| formula | space group | case | method | remark | result |
|---|---|---|---|---|---|
| WGe2 | I4/mmm, tetragonal | zinc replacing germanium (Zn_Ge), 1-in-18 replacement | r2SCAN | - | density of states N(E) averaged over approximately EF ± 0.4 eV 0.270 states/eV per atom |
| Mg5In4Al | P4/mmm | (110) surface, 9.0 Å film | r2SCAN | - | vacuum work function 3.9 eV |
| CuSr | Pnma, orthorhombic | - | HSE06 | - | density of states N(E) averaged over approximately EF ± 0.4 eV 0.484 states/eV per atom |
| BiAg2O3 | Pnn2, orthorhombic | phosphorus replacing oxygen (P_O) (site 1 of 3), 1-in-12 replacement | MACE-MPA-0 (machine-learned potential) | - | substitutional energy 2.0 eV |
| VTaO5(100) surface | P4/n, tetragonal | 10.2 Å slab | sX-LDA | doubtful: the cell's symmetry or starting geometry may have kept it from a lower structure | calculated Eg (direct) 2.935 eV |
| MoWSSe3 | P21/m, monoclinic | sheet, N = 2 layers | r2SCAN+D3(BJ) | doubtful | electron band mass 0.83 m₀ |
| Pd2Pt5Fe5(100) surface | C2/m, monoclinic | 6.0 Å slab | MS1 | doubtful: it includes the strain energy of another functional's geometry | surface energy per unit area 2.4 J/m² |
| Ba3STeSe | P2/m, monoclinic | - | r2SCAN | - | average bond length from Ba to its 6 closest atoms 3.359 Å |